Simulation summary

Calculations on an O vacancy close to the o-Hf0.5Zr0.5O2(100)/a-Al2O3 heterointerface (distance from interface 1 into o-Hf0.5Zr0.5O2: 5.9 Å, site bonded to 1 hafnium and 2 zirconium atoms) with hybrid DFT (HSE06) (remark: one site in one model; a metastable level; this method missed its lab check) yield a vertical level above valence band of orthorhombic Hf0.5Zr0.5O2 (charge +1 to 0) of 5.06 eV, a relaxation energy after the vertical transition (charge +1 to 0) of 0.93 eV, a vertical level above valence band of orthorhombic Hf0.5Zr0.5O2 (charge 0 to +1) of 3.13 eV, a relaxation energy after the vertical transition (charge 0 to +1) of 1.00 eV and a mass-weighted displacement ΔQ between the charge states (+1/0) of 3.0 amu^½ Å.